Simulation summary

According to rev-vdW-DF2, RhCl(PF3)2 adsorbed on Rh(211) precovered with 7.9 NH per nm² (1.78 nm² cell) (remark: an adsorbed state may be short-lived; it may split as it lands) has a Bader charge on the adsorbate (net) of -0.39 e, a work function change upon adsorption, ΔΦ of 1.07 eV and a highest unscaled harmonic adsorbate frequency ω_max of 835 cm⁻¹. According to rev-vdW-DF2, H/CoAl(110) (Al/Co termination, O precoverage 14.3 nm⁻²) (lateral cell area: 0.91 nm²) (remark: the surface itself rearranges; the program warned about an electronic state; the layer rearranges into a lower form than its reference; the layer has a lower arrangement that the search missed; may include a further rebuilding of the surface; the layer is metastable) has a Bader charge on the adsorbate (net) of -0.30 e, a work function change upon adsorption, ΔΦ of 0.05 eV and a highest unscaled harmonic adsorbate frequency ω_max of 1418 cm⁻¹. According to rev-vdW-DF2, atomic C coadsorbed with 5.8 preadsorbed N atoms per nm² on Ir(111) (lateral cell area: 1.03 nm²) has a Bader charge on the adsorbate (net) of -0.40 e, a work function change upon adsorption, ΔΦ of 0.09 eV and a highest unscaled harmonic adsorbate frequency ω_max of 627 cm⁻¹. According to rev-vdW-DF2, adsorbed SiH₃CH₃ on the silicon-terminated (111) surface of C54-phase TiSi₂ already bearing 5.9 iodine adatoms per square nanometer (lateral cell area: 1.36 nm²) (remark: the layer has a lower arrangement that the search missed) has a Bader charge on the adsorbate (net) of -0.02 e, a work function change upon adsorption, ΔΦ of -0.09 eV and a highest unscaled harmonic adsorbate frequency ω_max of 3024 cm⁻¹. According to r2SCAN+rVV10, MoO₂Cl₂ adsorption on AlN(101̄0) bearing Al–NH₂ and N–H terminations, one per top atom (molecular adsorption, coverage 1.08 nm⁻²) has a Bader charge on the adsorbate (net, positive for electron loss) of -0.30 e and an adsorption-induced vacuum level shift of 1.97 eV. At the r2SCAN+rVV10 level, Zr(NMe2)4 adsorbed on GaN(0001), with OH on three in four of the top Ga atoms and H2O on the rest (molecular adsorption, coverage 0.95 nm⁻²) (remark: the slab has an unscreened polarization field; the surface is metastable, as it has a lower form; at best metastable, as a reacted form is lower in r2SCAN+rVV10) shows a Bader charge on the adsorbate (net, positive for electron loss) of 0.15 e and an adsorption-induced vacuum level shift of -0.06 eV. At the r2SCAN+rVV10 level, W(CO)6 adsorbed on fluorinated bixbyite In2O3(111), with 3.4 bridging F per nm² (coverage 0.56 per nm², intact) shows a Bader charge on the adsorbate (net, positive for electron loss) of -0.01 e and an adsorption-induced vacuum level shift of -0.38 eV. According to rev-vdW-DF2, Hf(CH3OH)(MeCp)2(NH) adsorbed on Hf/N-terminated HfN(100) (remark: a pose with a barely broken bond is lower; some starts fell apart, so it may be short-lived) has a Bader charge on the adsorbate (net) of -1.39 e, an adsorbate-induced work function change, one adsorbate per 1.54 nm² of -0.14 eV and a highest unscaled harmonic adsorbate frequency ω_max of 3418 cm⁻¹. At the rev-vdW-DF2 level, atomic N adsorbed on Ru(10-15) precovered with 8.9 NH per nm² (1.35 nm² cell) (remark: the layer rearranges into a higher form than its reference, and a lower one may exist) shows a Bader charge on the adsorbate (net) of -0.87 e, a work function change upon adsorption, ΔΦ of 0.06 eV and a highest unscaled harmonic adsorbate frequency ω_max of 550 cm⁻¹. At the rev-vdW-DF2 level, SiBrCl₂ bound to the Si-terminated (210) face of HfSi (unit cell with b < c < a) (remark: some starts fell apart, so it may be short-lived) shows a Bader charge on the adsorbate (net) of -0.81 e, an adsorbate-induced work function change, one adsorbate per 1.07 nm² of 0.51 eV and a highest unscaled harmonic adsorbate frequency ω_max of 490 cm⁻¹. At the rev-vdW-DF2 level, hfac adsorbed on Al/Cu-terminated η2-CuAl(001) (axes b < c < a) (hfac: hexafluoroacetylacetonate) (remark: some starts fell apart, so it may be short-lived) shows a Bader charge on the adsorbate (net) of -2.42 e, an adsorbate-induced work function change, one adsorbate per 1.48 nm² of 0.93 eV and a highest unscaled harmonic adsorbate frequency ω_max of 3101 cm⁻¹. According to rev-vdW-DF2, SiH3 adsorbed on Si-terminated PtSi(011) (axes b < a < c) precovered with 4.4 PF3 per nm² (lateral cell area: 1.58 nm²) (remark: the layer rearranges into a lower form than its reference; an adsorbed state may be short-lived; the search may have missed a lower arrangement of the layer) has a Bader charge on the adsorbate (net) of 0.20 e, a work function change upon adsorption, ΔΦ of -0.09 eV and a highest unscaled harmonic adsorbate frequency ω_max of 2197 cm⁻¹. According to rev-vdW-DF2, SiCl₄ on Si-terminated NiSi₂(111) with 13.0 preadsorbed Si atoms per nm² (lateral cell area: 1.15 nm²) has a Bader charge on the adsorbate (net) of -0.06 e, a work function change upon adsorption, ΔΦ of -0.06 eV and a highest unscaled harmonic adsorbate frequency ω_max of 589 cm⁻¹. At the rev-vdW-DF2 level, Al(N(CH3)2)(Me-amd) adsorbed on Al/Ru-terminated RuAl(110) (Me-amd: N,N'-dimethylacetamidinate) shows a Bader charge on the adsorbate (net) of 0.69 e, an adsorbate-induced work function change, one adsorbate per 1.77 nm² of -0.94 eV and a highest unscaled harmonic adsorbate frequency ω_max of 3057 cm⁻¹.